the aqueous cleavage of the Ti-O bond of Ti(OH)3-OTi(OH)3 (a cluster model of TiO2) by HF, 4 further explicit waters, etchant at 1 mol/L, a path on which the metal first binds the new group / ωB97M-V/C-PCM//B3LYP-D4 (remark: this method missed its lab check; the metal has fewer neighbors than in many solids, so may react far more easily than its film; the metal may hold too few waters; ωB97M-V's barriers on metals are below measured ones; forms with a further bridge, which can be much lower, were left out) / Gibbs energy barrier at 25 °C (largest rise from the reactants or any minimum reached first) 51.9 kJ/mol / log10 of the Eyring rate per bond in s⁻¹ (25 °C, 1 mol/L of etchant) 3.7
amorphous In-Ga mixed oxide with a molar In-to-Ga ratio of 3:1, O atom (bonded to 3 In and 1 Ga; 3.16 Å from the defect) at an O vacancy with one H 3.2 Å away (charge -1; as H on metal; the missing O was bonded to 4 In; the metals nearest to the vacant site are In at 1.8 Å, In at 1.8 Å, In at 2.4 Å, In at 3.8 Å and In at 3.8 Å) / HSE06 on r²SCAN geometries (remark: such values missed their lab check; a learned potential made the glass; metals trap two of the electrons, and in HSE06 such forms are almost never as stable as charge +1) / quadrupole coupling C_Q of ¹⁷O 2.39 MHz
wurtzite aluminium nitride (P6₃mc), Y_Al–Zn_Al complex, charge +1, spin 1, about C1 symmetry, nucleus: Al with 4 N at 1.87 to 1.91 Å, 4.34 Å from the atom with the most spin / r²SCAN on HSE06 geometries (remark: the isotropic part lacks core polarization) / isotropic ²⁷Al hyperfine coupling a -10.6 MHz / axial ²⁷Al hyperfine coupling b (A∥ = a + 2b) 0.45 MHz
diamond cubic elemental silicon (Fd3̄m), Zn_Si–Zn_Si complex, lowest-energy configuration for each charge state / DFT-r2SCAN (remark: the spin is unsure) / transition level above valence band (0/-1) 0.21 eV / pressure coefficient of the transition level's height above the valence band (0/-1) 1 meV/GPa / pressure coefficient of the transition level's depth below the conduction band (0/-1) -19 meV/GPa